An In atom (bonded to 6 O; to 5 O without the defect; 3.77 Å from the defect) at an O vacancy holding one H (charge -1; as H on metal; the missing O was bonded to 2 In, 1 Ga and 1 Zn; nearest metals In at 1.6 Å, In at 2.0 Å, Zn at 2.2 Å, Ga at 3.3 Å and Ga at 3.4 Å) in amorphous-phase InGaZnO₄ was studied in r2SCAN meta-GGA (remark: such values missed their lab check, which had only other elements; a learned potential made the glass; metals trap two of the electrons, and in HSE06 such forms are almost never as stable as charge +1), where its C_Q(¹¹⁵In) equals 274 MHz and its η (EFG) equals 0.29.